Simulation summary

formula, symmetry, system, method, remark, result
MgMnBi₂S₄Cl₂ (010), "C2/m, #12", 3.8 Å slab, r2SCAN+rVV10, not the ground state, electron affinity (EA) 3.88 eV
H₄CrO₂Cl₂, "C2/m, #12", "F_O, 1-in-6 replacement", HSE06, not the ground state; doubtful: it includes the strain energy of another functional's geometry, energy of substitution 3.55 eV
RbAgPtF₆, "P312, #149", "neutral Agᵢ, simulation box of 27 atoms", mBEEF, doubtful, net μ_spin per cell 0.415 μ_B; maximum spin magnetic moment on a single atom 0.064 μ_B
orthorhombic perovskite zinc metagermanate, -, "Pd_Ge, 1-in-8 replacement", HSE06, -, energy of substitution 4.36 eV
Al₃N₂As, "P6₃mc, #186", "Zn_Al (next to 4 N), 1-in-24 replacement", PET-MAD-S 1.6 (machine-learned potential), -, energy of substitution 1.01 eV
HfPdSi₂, "Pmc2₁, #26", -, PBEsol, without LO-TO splitting, top zone-centre optical mode 356 cm-1
Y₂MnSe₄, "Fd-3m, #227", -, PET-OMat-S (machine-learned potential), -, mean atomic volume 27.9 Å³ per atom
CuAlSSe, I212121, -, HSE06, -, computed largest gap near EF 2.629 eV; computed E_LUMO − E_HOMO 2.629 eV